Computed values

uncovered W(100) substrate, one impact of a neutral 25 eV He atom, incident along the normal, on a line that passes 1.16 Å from W at the top and 1.63 Å from W at the top, slab at 0 K, depths below the host's highest atom, negative above it
functional: r2SCAN molecular dynamics
remark: one trajectory, not a mean
net potential-energy increase ΔE_p after 400 fs: 13.99 eV

reconstructed clean monoclinic HfO2(001) in which each replaced O then gave way to 2 F, at 0.9 per nm², recoil ejection of HfF from the surface, kick along the outward normal to the group HfF as a whole with ligands that it shared with its neighbours, which has 5 Hf-O and 1 F-Hf bonds to the surface and whose Hf lies 1.20 Å below the highest atom, 1.06 nm² cell at 0 K, one trajectory after a recoil of 18.98 eV
functional: r2SCAN molecular dynamics
net potential-energy increase ΔE_p after 120.42 fs: 12.21 eV
net potential-energy increase ΔE_p after 151.15 fs: 12.86 eV
net potential-energy increase ΔE_p after 185.5 fs: 13.05 eV
net potential-energy increase ΔE_p after 226.62 fs: 13.80 eV
net potential-energy increase ΔE_p after 271.46 fs: 14.41 eV

clean Si(100)-p(2×2) with buckled dimers, one impact of a neutral 25 eV Br atom, incident along the normal, on a line that passes 1.79 Å from Si at the top and 0.84 Å from Si 1.4 Å below the top, slab at 0 K, depths below the host's highest atom, negative above it
functional: r2SCAN molecular dynamics
remark: one trajectory, not a mean
net potential-energy increase ΔE_p after 1.1 fs: -0.64 eV
net potential-energy increase ΔE_p after 9.1 fs: -1.09 eV
net potential-energy increase ΔE_p after 17 fs: -1.82 eV
net potential-energy increase ΔE_p after 24.8 fs: -2.37 eV
net potential-energy increase ΔE_p after 32.6 fs: -0.56 eV
net potential-energy increase ΔE_p after 38.5 fs: 1.65 eV

slab of Si0.5Ge0.5(100)-(2×1) with each dimer atom capped by a single H and HF subsequently added at an areal density of 3.3 nm⁻², recoil ejection of F from the surface, kick along the outward normal to the F atom, which has 1 F-Si bond to the surface and is outermost, 1.22 nm² cell at 0 K, one trajectory after a recoil of 8.195 eV
functional: r2SCAN molecular dynamics
net potential-energy increase ΔE_p after 6.14 fs: 1.71 eV
net potential-energy increase ΔE_p after 13.36 fs: 3.54 eV
net potential-energy increase ΔE_p after 22.06 fs: 4.78 eV
net potential-energy increase ΔE_p after 31.06 fs: 5.53 eV
net potential-energy increase ΔE_p after 44.56 fs: 6.22 eV
net potential-energy increase ΔE_p after 59.56 fs: 6.59 eV

bare amorphous InGaZnO4, one impact of a neutral 25 eV Ar atom, incident along the normal, on a line that passes 0.86 Å from O 2.0 Å below the top and 1.02 Å from Zn 2.0 Å below the top, slab at 0 K, depths below the host's highest atom, negative above it
functional: r2SCAN molecular dynamics
remark: one trajectory, not a mean; a learned potential made the glass
net potential-energy increase ΔE_p after 1.2 fs: -0.04 eV
net potential-energy increase ΔE_p after 7.1 fs: -0.06 eV
net potential-energy increase ΔE_p after 13 fs: 0.21 eV
net potential-energy increase ΔE_p after 19 fs: 2.70 eV
net potential-energy increase ΔE_p after 27.9 fs: 14.25 eV
net potential-energy increase ΔE_p after 50.4 fs: 7.80 eV

β-Si3N4(0001) with 6.0 Cl and 6.0 NH per nm², recoil ejection of SiCl from the surface, kick along the outward normal to the group SiCl as a whole, which has 3 Si-N bonds to the surface and whose Si lies 1.80 Å below the highest atom, 1.50 nm² cell at 0 K, one trajectory after a recoil of 33.22 eV
functional: r2SCAN molecular dynamics
net potential-energy increase ΔE_p after 5.39 fs: 2.33 eV
net potential-energy increase ΔE_p after 10.87 fs: 5.91 eV
net potential-energy increase ΔE_p after 16.49 fs: 8.95 eV
net potential-energy increase ΔE_p after 23.2 fs: 11.00 eV
net potential-energy increase ΔE_p after 29.08 fs: 12.52 eV
net potential-energy increase ΔE_p after 36.12 fs: 13.84 eV

(110)-oriented molybdenum with 4.8 × 10¹⁴ sulfur atoms/cm² added to its bare surface, recoil ejection of S from the surface, kick along the outward normal to the S atom, which has 3 S-Mo bonds to the surface and is outermost, 0.84 nm² cell at 0 K, one trajectory after a recoil of 6.297 eV
functional: r2SCAN molecular dynamics
net potential-energy increase ΔE_p after 8.9 fs: 1.31 eV
net potential-energy increase ΔE_p after 19.91 fs: 3.36 eV
net potential-energy increase ΔE_p after 35.28 fs: 4.72 eV
net potential-energy increase ΔE_p after 52.91 fs: 5.32 eV
net potential-energy increase ΔE_p after 82.58 fs: 5.78 eV

α-cristobalite SiO2(101) with 4.9 F per nm², then modified (O replaced by 2 F: 3.7 per nm²), recoil ejection of SiF3 from the surface, kick along the outward normal to the group SiF3 as a whole, which has 1 Si-O bond to the surface and whose Si lies 1.02 Å below the highest atom, 1.63 nm² cell at 0 K, one trajectory after a recoil of 10.96 eV
functional: r2SCAN molecular dynamics
net potential-energy increase ΔE_p after 192.45 fs: 8.49 eV
net potential-energy increase ΔE_p after 240.45 fs: 8.23 eV

(110) face of GaAs with no adsorbed species, recoil ejection of Ga from the surface, kick 25° from the outward normal at a random open azimuth to the Ga atom, which has 3 Ga-As bonds to the surface and lies 0.66 Å below the highest atom, 1.35 nm² cell at 0 K, one trajectory after a recoil of 6.752 eV
functional: r2SCAN molecular dynamics
net potential-energy increase ΔE_p after 128.36 fs: 4.77 eV
net potential-energy increase ΔE_p after 154.63 fs: 5.18 eV
net potential-energy increase ΔE_p after 188.46 fs: 5.28 eV

(0001)-oriented ruthenium with 1.3 × 10¹⁴ oxygen atoms/cm² added to its bare surface, recoil ejection of RuO from the surface, kick along the outward normal to the group RuO as a whole with ligands that it shared with its neighbours, which has 9 Ru-Ru and 2 O-Ru bonds to the surface and whose Ru lies 1.09 Å below the highest atom, 0.76 nm² cell at 0 K, one trajectory after a recoil of 10.3 eV
functional: r2SCAN molecular dynamics
net potential-energy increase ΔE_p after 167.72 fs: 8.63 eV

(111)-oriented aluminum with 3.6 × 10¹⁴ fluorine atoms/cm² added to its bare surface, recoil ejection of F from the surface, kick along the outward normal to the F atom, which has 1 F-Al bond to the surface and is outermost, 0.83 nm² cell at 0 K, one trajectory after a recoil of 7.732 eV
functional: r2SCAN molecular dynamics
net potential-energy increase ΔE_p after 6.33 fs: 1.62 eV
net potential-energy increase ΔE_p after 13.78 fs: 3.29 eV
net potential-energy increase ΔE_p after 21.23 fs: 4.26 eV
net potential-energy increase ΔE_p after 32.03 fs: 5.12 eV
net potential-energy increase ΔE_p after 44.91 fs: 5.63 eV
net potential-energy increase ΔE_p after 59.46 fs: 6.00 eV

uncovered Pt(110) substrate, recoil ejection of Pt from the surface, kick along the outward normal to the Pt atom, which has 7 Pt-Pt bonds to the surface and is outermost, 0.87 nm² cell at 0 K, one trajectory after a recoil of 6.973 eV
functional: r2SCAN molecular dynamics
net potential-energy increase ΔE_p after 22.17 fs: 0.85 eV
net potential-energy increase ΔE_p after 41.23 fs: 1.92 eV
net potential-energy increase ΔE_p after 67.28 fs: 3.12 eV
net potential-energy increase ΔE_p after 98.28 fs: 4.14 eV
net potential-energy increase ΔE_p after 128.06 fs: 4.89 eV
net potential-energy increase ΔE_p after 176.06 fs: 5.62 eV

uncovered Ir(100) substrate, recoil ejection of Ir from the surface, kick along the outward normal to the Ir atom, which has 8 Ir-Ir bonds to the surface and is outermost, 1.18 nm² cell at 0 K, one trajectory after a recoil of 9.032 eV
functional: r2SCAN molecular dynamics
net potential-energy increase ΔE_p after 187.58 fs: 7.74 eV
net potential-energy increase ΔE_p after 247.58 fs: 7.91 eV

initially bare Ge(100), with buckled dimers (p(2×2)), then modified (added Br: 4.7 per nm²), recoil ejection of Br from the surface, kick along the outward normal to the Br atom, which has 1 Br-Ge bond to the surface and is outermost, 1.28 nm² cell at 0 K, one trajectory after a recoil of 3.774 eV
functional: r2SCAN molecular dynamics
net potential-energy increase ΔE_p after 17.5 fs: 0.73 eV
net potential-energy increase ΔE_p after 39.27 fs: 1.64 eV
net potential-energy increase ΔE_p after 66.81 fs: 2.37 eV
net potential-energy increase ΔE_p after 101.7 fs: 2.76 eV
net potential-energy increase ΔE_p after 137.7 fs: 2.87 eV

(110)-oriented copper with 8.4 × 10¹⁴ chlorine atoms/cm² added to its bare surface, recoil ejection of Cu from the surface, kick along the outward normal to the Cu atom, which has 7 Cu-Cu and 2 Cu-Cl bonds to the surface and lies 1.82 Å below the highest atom, 0.72 nm² cell at 0 K, one trajectory after a recoil of 6.24 eV
functional: r2SCAN molecular dynamics
net potential-energy increase ΔE_p after 105.14 fs: 3.03 eV
net potential-energy increase ΔE_p after 131.29 fs: 4.15 eV
net potential-energy increase ΔE_p after 162.55 fs: 4.67 eV

hydroxylated MgO(111), with 13.1 bridging OH per nm², recoil ejection of Mg from the surface, kick along the outward normal to the Mg atom, which has 6 Mg-O bonds to the surface and lies 2.02 Å below the highest atom, 0.91 nm² cell at 0 K, one trajectory after a recoil of 22.13 eV
functional: r2SCAN molecular dynamics
net potential-energy increase ΔE_p after 85.83 fs: 16.84 eV